At the DFT (LDA) level, SiS2 in P3_221, no. 154 shows a static dielectric constant κ of 9.7.
At the hybrid DFT (HSE06) level, Dy2CuAu in Fm-3m, no. 225 shows a theoretical E_g of 0.00 eV.
At the HSE12s level, In3AlAs4 in R3m, no. 160 shows a theoretical lowest direct band-gap energy E_dir of 0.899 eV.
According to PET-MAD-S 1.6 (machine-learned potential), ZrTi2C in C2/m, no. 12 has a mean atomic volume of 15.6 Å³/atom.